Calculated properties

1. monoclinic cobalt plutonium bromide Co₂PuBr₈ (space group C2/m): HSE06 theoretical band gap 1.1 eV